First-principles data

We ran rVV10 on W substituting for Tc in TcBr3 (space group Pmmn) (12.5% W) and found that its D(E) averaged from about 0.4 eV below to about 0.4 eV above E_F is 0.939 states/eV per atom.
We ran rVV10 on a neutral Ta vacancy (next to 4 Se and 2 Te) in Ta2Mo2Se7Te (space group Pm) (24-atom cell) and found that its D(E) averaged from about 0.4 eV below to about 0.4 eV above E_F is 0.567 states/eV per atom.
We ran r²SCAN on CaIn2 (space group P63/mmc) and found that its D(E) averaged from about 0.4 eV below to about 0.4 eV above E_F is 0.147 states/eV per atom.
When H substituting for O (site 2 of 3) in Ti8CO4 (space group P-4m2) (1 in 8) is calculated with HSE (remark: doubtful: the average over energy may be far from the value at the Fermi level itself, and can even change the other way), the D(E) averaged from about 0.4 eV below to about 0.4 eV above E_F is 0.463 states/eV per atom.
We ran HSE on a neutral strontium vacancy (V_Sr) (11-fold site) in Sr2PdGe2 (space group C2/m) (periodic cell with 30 atoms) and found that its D(E) averaged from about 0.4 eV below to about 0.4 eV above E_F is 0.421 states/eV per atom.
When a neutral germanium self-interstitial (Ge_i) in Sn7Ge4Si (space group P3m1) (periodic cell with 36 atoms) is calculated with r²SCAN, the D(E) averaged from about 0.4 eV below to about 0.4 eV above E_F is 0.201 states/eV per atom.
We ran HSE on La5SnGe2 (space group Fmmm) and found that its D(E) averaged from about 0.4 eV below to about 0.4 eV above E_F is 0.921 states/eV per atom.
When Sn substituting for Ti (site 2 of 3) in Ti2S3 (space group R-3) (1 in 12) is calculated with r2SCAN+rVV10, the D(E) averaged from about 0.4 eV below to about 0.4 eV above E_F is 0.567 states/eV per atom.
When a neutral oxygen interstitial (O_i) in ScZr2ZnN (space group P4/mmm) (periodic cell with 30 atoms) is calculated with r²SCAN, the D(E) averaged from about 0.4 eV below to about 0.4 eV above E_F is 0.501 states/eV per atom.
We ran GGA-PBEsol on Y substituting for La (next to 3 As and 3 Se) in La8As4PSe3 (space group R-3m) (1 in 16) and found that its D(E) averaged from about 0.4 eV below to about 0.4 eV above E_F is 0.349 states/eV per atom.
We ran r2SCAN+SOC on Ba10Bi4O3 (space group I4/mmm) and found that its D(E) averaged from about 0.4 eV below to about 0.4 eV above E_F is 0.482 states/eV per atom.
When a neutral Zr interstitial in ZrRh8Sb2 (space group Immm) (33-atom cell) is calculated with r²SCAN (remark: doubtful: the average over energy may be far from the value at the Fermi level itself, and can even change the other way), the D(E) averaged from about 0.4 eV below to about 0.4 eV above E_F is 0.716 states/eV per atom.
We ran GGA-PBEsol on a cobalt atom occupying a germanium lattice site (Co_Ge) in A15 Mo3Ge (substitution level 1/8) and found that its D(E) averaged from about 0.4 eV below to about 0.4 eV above E_F is 0.572 states/eV per atom.
When a neutral hydrogen interstitial (H_i) in SnGe4Si9 (space group R3m) (periodic cell with 42 atoms) is calculated with r²SCAN, the D(E) averaged from about 0.4 eV below to about 0.4 eV above E_F is 0.086 states/eV per atom.
When Hf5Mo5Ge6 (space group P321) is calculated with GGA-PBEsol, the D(E) averaged from about 0.4 eV below to about 0.4 eV above E_F is 0.673 states/eV per atom.
When Ni7AgB4 (space group Imma) (middle pair) is calculated with HSE12s, the D(E) averaged from about 0.4 eV below to about 0.4 eV above E_F is 0.346 states/eV per atom.
We ran DFT-LDA on a neutral rhodium self-interstitial (Rh_i) in BaIrRhO6 (space group P312) (periodic cell with 27 atoms) (remark: doubtful: the average over energy may be far from the value at the Fermi level itself, and can even change the other way) and found that its D(E) averaged from about 0.4 eV below to about 0.4 eV above E_F is 0.592 states/eV per atom.
When Cd substituting for Tl in Fr2AgTlI6 (space group Fm-3m) (1 in 4) is calculated with GGA-PBEsol (remark: doubtful), the D(E) averaged from about 0.4 eV below to about 0.4 eV above E_F is 0.492 states/eV per atom.
When a vanadium atom occupying a titanium lattice site in TiCu2Al (space group Fm-3m) (12.5% V-doped) is calculated with HSE, the D(E) averaged from about 0.4 eV below to about 0.4 eV above E_F is 0.281 states/eV per atom, the degree of spin polarisation around E_F is 6.56 %, the net spin magnetisation per cell is 2.141 μ_B and the largest single-site spin moment (m_max) is 2.484 μ_B.
When a silicon atom occupying a germanium lattice site (Si_Ge) in Sc2Rh5B2Ge (space group P4/mbm) (substitution level 1/4) is calculated with HSE, the D(E) averaged from about 0.4 eV below to about 0.4 eV above E_F is 0.174 states/eV per atom.
When Pt substituting for Au in Au2Sn3 (space group R-3c) (1 in 12) is calculated with HSE, the D(E) averaged from about 0.4 eV below to about 0.4 eV above E_F is 0.378 states/eV per atom.
We ran optPBE-vdW on MnP-type MoAs (space group Pnma) and found that its D(E) averaged from about 0.4 eV below to about 0.4 eV above E_F is 0.704 states/eV per atom.
We ran GGA-PBEsol on a neutral selenium-on-indium antisite (Se_In) in Ta2InSe2S2 (space group Cm) (periodic cell with 35 atoms) and found that its D(E) averaged from about 0.4 eV below to about 0.4 eV above E_F is 0.439 states/eV per atom.
We ran GGA-PBEsol on a neutral copper-on-aluminum antisite (Cu_Al) (next to 6 Al and 6 Cu) in NiCu2Al2 (space group R3m) (periodic cell with 35 atoms) and found that its D(E) averaged from about 0.4 eV below to about 0.4 eV above E_F is 0.480 states/eV per atom.
We ran DFT-LDA on Sb substituting for Ta in TaWN (space group P4/nmm) (1 in 8) and found that its D(E) averaged from about 0.4 eV below to about 0.4 eV above E_F is 0.275 states/eV per atom.
When a neutral Si-on-Mo antisite in Mo2Si3C5 (space group Cm) (30-atom cell) is calculated with r2SCAN+SOC, the D(E) averaged from about 0.4 eV below to about 0.4 eV above E_F is 0.238 states/eV per atom.
We ran HSE on Sc4PtPd2Zn (space group R-3m) and found that its D(E) averaged from about 0.4 eV below to about 0.4 eV above E_F is 0.512 states/eV per atom.
When a neutral nitrogen vacancy (V_N) in Sr3RhN3 (space group P63/m) (periodic cell with 28 atoms) is calculated with DFT-LDA, the D(E) averaged from about 0.4 eV below to about 0.4 eV above E_F is 0.657 states/eV per atom.
We ran HISS on a neutral helium interstitial (He_i) in Mg4Zn3 (space group P6/mmm) (periodic cell with 42 atoms) and found that its D(E) averaged from about 0.4 eV below to about 0.4 eV above E_F is 0.258 states/eV per atom.
When As substituting for Si in Sr2Ir2GaSi (space group P4mm) (1 in 4) is calculated with vdW-DF2, the D(E) averaged from about 0.4 eV below to about 0.4 eV above E_F is 0.504 states/eV per atom.
We ran r²SCAN on Sr2Rh4CuSb3 (space group P-4m2) and found that its D(E) averaged from about 0.4 eV below to about 0.4 eV above E_F is 0.622 states/eV per atom.
When a chlorine atom occupying a selenium lattice site (Cl_Se) in a sheet of platinum(IV) selenide (PtSe2) (12.5% Cl-doped) is calculated with GGA-PBEsol, the D(E) averaged from about 0.4 eV below to about 0.4 eV above E_F is 0.304 states/eV per atom.